DFT results

Crystal  System  Theory  Remark  O-H stretching mode frequency (harmonic) [cm^-1]  O-H bond length [Å]  Bader charge of the hydrogen atom [e]
interstitial hydrogen in amorphous InGaZnO4  charge +1, as a hydroxyl whose O is bonded to Ga at 1.89 Å, Ga at 1.89 Å, with the next O 1.7 Å from H  r²SCAN  a learned potential made the glass; this method's wavenumbers just missed their lab check  2938  1.005  0.65